DFT results

With hybrid DFT (HSE06), we obtain for the Ta_i defect in 4H-SiC (4H, q = +2, S = 1/2, approx. Cs point group) a net spin on all the C atoms of 0.39 electrons, a net spin on all the Si atoms of 0.22 electrons and a net spin on all the Ta atoms of 0.39 electrons.